Computed values

Crystal; Symmetry; System; Theory; Wavenumber of the lowest-lying optical phonon at the Brillouin zone centre (negative if imaginary) [cm^-1]
BaPd2CTe; P4mm; -; PET-MAD-S 1.6 (machine-learned potential); 63.36
GaVCSn; #156; -; PET-OMat-S (machine-learned potential); 69.03
Ni₄Pd; #71; -; PET-OMat-S (machine-learned potential); 106.8
In₂AlSb₃; #44; at the lattice parameters of Ga₂AlSb₃; r²SCAN; 30.13